{"formula": "NaTh", "sg": "Cmmm", "xc": "PET-MAD-S 1.6 (machine-learned potential)", "remark": "doubtful: the cell and its end members may not have kept one structure", "mixing enthalpy (reference states: Th and Na, both in space group Fm3̄m) [meV atom⁻¹]": 281.5}